Computed values

r2SCAN+rVV10 gives the band of the bend of CH bonded to two C and two Mo (the 7th highest in wavenumber of 7 such; 3 modes per cell) at the reacting site before the step C5H5* + H* → CpH (earlier: CpH dissociates at a bond to H) on bare molybdenum (110) substrate (supercell cross-section 1.1 nm²) (remark: not checked against measurements) an I<sub>IR</sub> per cell (E ⊥ surface) of 4.6 km/mol.
rev-vdW-DF2 gives the band of the Mo-Cl stretch of Cl bonded to Mo (mixed with the skeletal bend at Mo bonded to Cl and three O; one mode per cell) at the reacting site after the step O-H* + MoO2Cl2 → O-MoO2Cl* + HCl on hydroxylated bixbyite Y<sub>2</sub>O<sub>3</sub>(111) slab carrying 3.1 bridge-bonded OH per nm² (supercell cross-section 1.9 nm²) (remark: not checked against measurements; the product may have lower forms) an I<sub>IR</sub> per cell (E ⊥ surface) of 64 km/mol.
r2SCAN+rVV10 gives the band of the O-H stretch of hydrogen-bonded OH bonded to two Hf (one mode per cell) at the reacting site before the step O-HfCl3* + H2O → O-HfCl2(OH)* + HCl (earlier: HfCl4 binds at O-H and loses Cl as HCl) on a-HfO<sub>2</sub> (6.7 OH/nm²) (supercell cross-section 1.2 nm²) (remark: not checked against measurements; one small patch, and a learned potential made the glass) an I<sub>IR</sub> per cell (E ⊥ surface) of 290 km/mol.
r2SCAN+rVV10 predicts that the band of the symmetric Ru-F stretch of F bonded to three Ru (one mode per cell) at the reacting site before the step WF5* → WF4* + F* (earlier: WF6 dissociates at its bond to F) on bare Ru(0001) (1.0 nm² cell) (remark: not checked against measurements) has an I<sub>IR</sub> per cell (E ⊥ surface) of 6.1 km/mol.
GGA-PBEsol gives the band of the Si-O stretch of OH bonded to Hf and Si (one mode per cell) at the reacting site after the step Hf-O-H* + HfCl4 → Hf-O-HfCl3* + HCl (earlier: HfCl4 binds at O-H and loses Cl as HCl, then H2O replaces the grafted group's Cl with OH, releasing HCl (three times)) on α-cristobalite SiO2(101) with 4.9 single silanols per nm² (1.6 nm² cell) (remark: not checked against measurements; the product may have lower forms; less sure, as it couples to atoms that were held) an I<sub>IR</sub> per cell (E ⊥ surface) of 0.9 km/mol.
GGA-PBEsol predicts that the band of the Hf-Cl stretch of Cl bonded to Hf (mixed with the antisymmetric Zr-O stretch of O bonded to Hf and two Zr; one mode per cell) at the reacting site after the step O-H* + HfCl4 → O-HfCl3* + HCl on hydroxylated m-ZrO<sub>2</sub>(-111) (4.5 μ-OH per nm²) (supercell cross-section 1.3 nm²) (remark: not checked against measurements; the product may have lower forms; less sure, as it couples to atoms that were held) has an I<sub>IR</sub> per cell (E ⊥ surface) of 4.7 km/mol.
GGA-PBEsol predicts that the band of the O-H stretch of OH bonded to Ga and In (one mode per cell) at the reacting site before the step O-H* + Si2Cl6 → O-Si(SiCl3)Cl2* + HCl (SiCl3 = trichlorosilyl) on amorphous InGaZnO4 with 6.9 OH per nm² (1.2 nm² cell) (remark: not checked against measurements; one small patch, and a learned potential made the glass; rough, from few k-points) has an in-plane IR intensity per cell (x + y) of 37 km/mol.
rev-vdW-DF2 predicts that the band of the rock of CH3 bonded to Si (the 2nd highest in wavenumber of 3 such; 3 modes per cell) at the reacting site after the step SiMe3(NMe2) → SiMe3* + NMe2* on bare β-Si3N4(0001) (1.5 nm² cell) (remark: not checked against measurements; the product may have lower forms) has an I<sub>IR</sub> per cell (E ⊥ surface) of 35 km/mol.